At the ωB97M(2) with measured sublimation enthalpies level, the reaction Ru(cod)(CO)3(g) + 8 NH3(g) → Ru(s) + 8 HCN(g) + 3 CO(g) + 14 H2(g) (cod: 1,5-cyclooctadiene) (remark: the same calculation in ωB97M-V missed its lab check) shows a 298 K reaction enthalpy of 16.08 eV. At the HSE06 ΔSCF level, a C atom (bonded to 4 Si at 1.87 to 1.90 Å; 2.2 Å into the 4H-SiC from the interface) in a stack of SiO₂ (nitrided) on SiC (4H polytype, (112̄0) plane) (remark: atoms' shifts narrowly missed their lab check; one small model of the interface) shows a core-level shift (CLS) of C 1s from its mean binding energy at interior sites of the 4H-SiC of 0.16 eV. At the CCSD(T)//PBE0-D3(BJ) level, the gas-phase reaction Ru(MeCp)(dmpd) + NH3 → Ru(dmpd)(NH2) + MeCpH (dmpd: 2,4-dimethylpentadienyl) (remark: not checked against measurements) shows a ΔrH(298 K) of 251.0 kJ/mol. According to scalar-relativistic MP2, an isolated pair of neutral Rb and Os atoms (lowest electronic state found, head-on collision, by centre-of-mass energy) (remark: not checked against measurements; lacks spin-orbit coupling, which matters here; less sure, as one determinant describes the pair poorly) has a closest-approach distance at 1 eV of 2.140 Å and a closest-approach distance at 3 eV of 1.931 Å. According to PBEsol on HSE06 geometries, an As–O defect pair (As_Si–Oᵢ) in 4H-carborundum (4H polytype, charge 0, spin 1/2, on the quasi-cubic site of Si, about C1 symmetry, nucleus: C with 4 Si at 1.88 to 1.90 Å, 3.52 Å from the atom with the most spin) (remark: this charge is never the stable one; probably depends on the cell's size) has a carbon-13 contact hyperfine coupling of 35.8 MHz, an axial component b of the carbon-13 hyperfine tensor (A∥ = a + 2b) of 0.21 MHz and a net spin within the atom's Voronoi cell of 0.008 electrons. According to DFT (r2SCAN), a Zn atom (bonded to 4 O; 3.90 Å from the defect) (the lower in shift of 2 such) at an O vacancy (charge +2; the missing O was bonded to 1 In, 2 Ga and 1 Zn; nearest metals Ga at 2.4 Å, Zn at 2.5 Å, In at 2.5 Å, Ga at 2.8 Å and Ga at 3.6 Å) in amorphous In-Ga-Zn-O (In:Ga:Zn = 1:2:1) (remark: not checked against measurements; a learned potential made the glass; without the cell's charged background, about 0.2 eV higher per unit of positive charge; with the core hole its sign may differ) has a Zn 1s BE shift (initial state only) vs. mean Zn BE of the defect-free film of 0.07 eV and an initial-state ΔBE(Zn 1s) vs. the same atom without the defect of 0.03 eV. According to r2SCAN+rVV10, an isolated slab with 8 metal-atom layers built from bulk P21/c Hf₀.₅Zr₀.₅O₂ in the (110) orientation (Hf and Zr in alternate planes, with 2 × (O replaced by 2 F) on each face per 38 Å² cell) (remark: not checked against measurements) has an interlayer separation Δz between cation planes 7 and 8 (plane 1 on the higher-vacuum-level side) of 1.572 Å. According to r2SCAN on an unrelaxed geometry taken from a crystal, gaseous Cu(acac)2 (from the crystal with space group P21/c, 2 formula units per primitive cell) has an energy of the S = 3/2 state relative to the S = 1/2 state of 288 kJ/mol. At the DFT-PBEsol level, Mg-doped monoclinic ZrO₂ (P21/c) with Mg on 3.12% of cation sites and charge-compensating vacancies on 1.56% of O sites (clamped to the polar phase's (001) plane at 0% biaxial strain, in its own lowest orientation, one quasi-random Zr31MgO63 cell) (remark: not checked against measurements) shows a total energy difference with respect to the Pca2_1 ferroelectric film of -44.7 meV per formula unit. At the r2SCAN with semicore states level, an O atom (bonded to 3 In and 1 Zn at 2.13 to 2.19 Å) in amorphous indium zinc oxide with an atomic In:Zn ratio of 5:1 (defect-free, quenched sample 2) (remark: such values missed their lab check; a learned potential made the glass) shows a ¹⁷O quadrupole coupling constant (C_Q) of 3.11 MHz. At the DFT (r2SCAN) level, Fd-3m Si_(1−x)As_x with x = 0.781% (3.9×10²⁰ substitutional As atoms per cm³) (periodic array of neutral dopants, at the undoped r2SCAN lattice, no spin-orbit coupling) (remark: not checked against measurements) shows an impurity scattering potential for electrons (rms matrix element times cell volume) at q = 0.58 Å⁻¹ and 0.04 eV from the conduction band edge of 30 eV Å³. According to ωB97M-V//r2SCAN+rVV10, ZrCp(NMe2)3 adsorbed on amorphous Al2O3 with 7.2 OH per nm² (coverage 0.45 per nm², intact) (remark: not checked against measurements; one small patch, and a learned potential made the glass; the surface is metastable, as it has a lower form; at best metastable, as a reacted form is lower in r2SCAN+rVV10; a bond of the surface opens) has an E_slab+ads − E_slab − E_ads,free of -1.77 eV. According to HSE06 on r2SCAN geometries, a Zn atom (bonded to 4 O and 1 H; to 4 O without the defect; 1.74 Å from the defect) at interstitial H (charge -1; as H on metal; nearest metals Zn at 1.7 Å, Zn at 1.7 Å, In at 2.7 Å, In at 3.2 Å and Zn at 3.4 Å) in amorphous In-Ga-Zn oxide (In:Ga:Zn = 2:1:2) (remark: such values missed their lab check; a learned potential made the glass; usually not the lowest form at this charge) has a ⁶⁷Zn NQCC (C_Q) of 18.1 MHz. According to r2SCAN+rVV10, one triplet O2 molecule in porous organosilicate glass (SiCOH) with two methyl groups to three Si (modelled as Si27C18O45H54) (at one cell's lowest site, centred 2.9 Å from the nearest atom of the undisturbed glass, closest contact O to H 2.65 Å, at rest) (remark: the glass is a bond-switching model; the search can miss sites where the gas takes an electron or reacts) has a total Bader charge of the molecule of -0.01 e, a fraction of the free-molecule spin retained on the molecule of 1, a bond distance within the molecule of 1.224 Å, a maximum displacement magnitude among the glass matrix atoms of 0.15 Å and a strain energy of the glass network of 0.01 eV. At the TASK level, V_O–N complex near the a-HfO₂/a-InGaZn₄O₇ interface (0.6 Å into the amorphous InGaZn4O7 from interface 1) (remark: one site in one model; the glass itself may hold the carrier; its depth differs with its charge; the same calculation in HSE06 missed its lab check) shows a +2/+1 CTL referenced to the VBM of amorphous InGaZn₄O₇ of 0.48 eV. According to ωB97X-D3(BJ), gaseous ReO2F2⁺ (singlet, cation of: difluorodioxorhenium) has a charge on the Re atom from Hirshfeld population analysis (HPA) of 1.27 e, a Hirshfeld charge per O atom of -0.09 e and a Hirshfeld charge per F atom of -0.05 e. At the a collision-limit estimate on r2SCAN-D4//PBE0-D3(BJ) level, the gas-phase reaction Ti(C5Me5)(OH)3 → Ti(C5Me5)(OH)2 + OH (remark: not checked against measurements) shows a log10 of the upper limit to the high-pressure-limit rate constant (s⁻¹) at 200 °C of -27.9, a log10 of the upper limit to the high-pressure-limit rate constant (s⁻¹) at 300 °C of -19.8 and a log10 of the upper limit to the high-pressure-limit rate constant (s⁻¹) at 400 °C of -14.1. According to transition-state theory on HSE06-D3(BJ)//r2SCAN+rVV10, the reaction Si2H6(g) + Cl* → SiH3* + SiH3Cl(g) (exchange with a surface group; the two bonds swap partners) at a surface Si atom that is rebonded to a step on stepped Cl-covered Si(001)-(2×1) with SB steps of the rebonded type (4.73 nm² cell) (remark: not checked against measurements) has a log10[k(800 °C)/s⁻¹], starting from the adsorbed state of 1.3 and a log10[k(1000 °C)/s⁻¹], starting from the adsorbed state of 2.9. At the TASK level, V_O–N complex near the a-HfO₂/a-In₂O₃ interface (5.4 Å into the amorphous HfO2 from interface 1) (remark: one site in one model; a metastable level in HSE06; the same calculation in HSE06 missed its lab check) shows a 0/-1 CTL referenced to the VBM of amorphous In₂O₃ of 0.75 eV. At the DFT (r2SCAN) level, 12.5 cat% Y-doped polar orthorhombic HfO₂ (Pca21) with charge-compensating vacancies on 3.12% of the oxygen sites and dopants sequentially filling neighboring cation layers perpendicular to the c axis (stress-free, Hf28Y4O62 cell) (remark: not checked against measurements; a more distorted form of the stress-free polar phase is lower) shows an a lattice parameter of 5.249 Å, a cell parameter b of 5.078 Å and a c-axis lattice constant of 5.111 Å. At the rev-vdW-DF2//r2SCAN+rVV10 level, the reaction Hf* + 4 F* + 3 CH4(g) → Hf vacancy + HfF(CH3)3(g) + 3 HF(g) at a top Hf atom (originally bonded to 6 F) on glassy HfOF₂ (1.39 nm² cell) (remark: r2SCAN+rVV10 missed its lab check on which materials etch; one site of one small amorphous model) shows an overall reaction energy, normalised to the number of atoms removed of 9.31 eV. According to HSE06 ΔSCF on r2SCAN+rVV10 geometries, a surface In atom (bonded to 4 O, and to F of the adsorbate; 1.0 Å below the adsorbate-free surface's top heavy atom) beside intact adsorbed XeF2 on clean amorphous InGaZnO₄ surface (coverage 0.86 per nm²) (remark: its lab check passed, but had no case like this; one small patch, and a learned potential made the glass; at best metastable, as a reacted form is lower) has an In 3d5/2 binding energy shift relative to the substrate peak of -0.30 eV. According to DFT-PBEsol, vacancy-compensated Al-doped Pca2₁ ZrO₂ (Al on 12.5% of cation sites, vacancies on 3.12% of O sites) with the dopants filling adjacent cation planes normal to b in turn (stress-free, Zr28Al4O62 cell, single domain, axis 1 the long one and 3 along the polarization as counted from fluorite) (remark: not checked against measurements; the polar phase is strongly distorted) has a stiffness tensor element c44 of 48 GPa, a stiffness tensor element c55 of 47 GPa and a stiffness tensor element c66 of 73 GPa. At the transition-state theory on rev-vdW-DF2//r2SCAN+rVV10 level, the reaction O-H* + MoCl5 → O-MoCl4* + HCl on monoclinic ZrO₂(1̄11), hydroxylated (4.5 bridging OH per nm²) (1.33 nm² cell, gas at 10 Pa) (remark: this method missed its lab check on sticking probabilities; a lower path may exist; includes a rearrangement of the surface; with estimated vibrations) shows an Arrhenius E_a of the reaction from the adsorbed state at 250 °C of 1.07 eV and a log10 of the rate constant from the adsorbed state in s⁻¹ at 250 °C of 2.6. According to ωB97M(2)//PBE0-D3(BJ), the gas-phase reaction SiH4 + NH3 → SiH3(NH2) + H2 (remark: not checked against measurements; the barrier from the reactants' complex may be much higher) has a ΔH^‡ at 298 K for one step, referenced to isolated reactants of 179.0 kJ/mol. According to HSE06 on r2SCAN+rVV10 geometries, the 180° ferroelectric domain wall parallel to (010) in the polar orthorhombic (Pca2_1) phase of Hf₀.₅Zr₀.₅O₂ (with the tetragonal pattern reversed and the polar layers in register, which is locally Pbca, cations ordered in planes that alternate along c, at +1% biaxial strain across the polar axis) (remark: not checked against measurements) has a domain wall energy of 14.9 mJ/m² and a collective domain-wall motion barrier (one step, O crossing the cation plane) of 260.6 mJ/m². According to transition-state theory on optB88-vdW//r2SCAN+rVV10 (no better than guessing on published processes), the initial uptake of WCl5 with no inhibitor on clean TiN(100) versus amorphous Al₂O₃ with a surface OH density of 7.2 per nm² (precursor at 10 Pa) (remark: r2SCAN+rVV10 missed its lab check on sticking probabilities; first steps on ideal surfaces, not a film's selectivity; one patch of a glass that a learned potential made; the slab has a lower form; this approach missed its lab check on selectivity; uptake on TiN(100) may be too high) has a decimal log of the ratio of uptake rates on TiN(100) and on Al₂O₃ at 250 °C of 0.0, a decimal log of the ratio of uptake rates on TiN(100) and on Al₂O₃ at 400 °C of 0.0 and a decimal log of the ratio of uptake rates on TiN(100) and on Al₂O₃ at 550 °C of 0.0. According to transition-state theory on r2SCAN+rVV10, one HF molecule in amorphous Si₃₆F₈O₆₈ representing fluorosilicate glass (SiOF) with 7 at.% F (at one cell's bottleneck, centred 2.65 Å from the nearest atom of the undisturbed glass, closest contact H to O 2.19 Å) (remark: not checked against measurements; the glass is a bond-switching model; the gas only turns or shifts at the saddle; uncertain by an order of magnitude or more; a real film may be far more permeable) has a log10 of that cell's dilute-gas permeability in mol/(m s Pa) at 200 °C of -11.7, a log10 of that cell's dilute-gas permeability in mol/(m s Pa) at 400 °C of -12.3 and a log10 of that cell's dilute-gas permeability in mol/(m s Pa) at 900 °C of -12.8. At the RPBE ΔSCF on r2SCAN+rVV10 geometries level, an N atom (bonded to 2 N, and to Ti of the surface) of intact adsorbed benzotriazole on bare TiN (100) substrate (coverage 0.86 per nm²) (remark: not checked against measurements) shows a core-level N 1s binding-energy shift (relative to N bonded to 2 N in gaseous benzotriazole, after adding the adsorbate-free surface's work function) of -3.72 eV. According to hybrid DFT (HSE06), Y/Nb co-doped tetragonal Hf₀.₅Zr₀.₅O₂ (P42/nmc) with 12.5% Y and 12.5% Nb on the cation sites (stress-free, one quasi-random Hf12Zr12Y4Nb4O64 cell) (remark: not checked against measurements) has a calculated energy gap (counting any defect levels) of 4.94 eV. According to ωB97M-V//ωB97X-D3(BJ), gas-phase negative ion formation via e⁻ + GeCl₂Br₂ → GeCl₂Br + Br⁻ (remark: not checked against measurements) has a reaction threshold energy from thermochemistry at 0 K of -0.18 eV. According to r2SCAN-D4//ωB97X-D3(BJ), the gas-phase dissociative ionization e⁻ + Ni(EtCp)F → Ni(EtCp) + F⁺ + 2 e⁻ (remark: not checked against measurements) has a reaction threshold energy from thermochemistry at 0 K of 23.12 eV.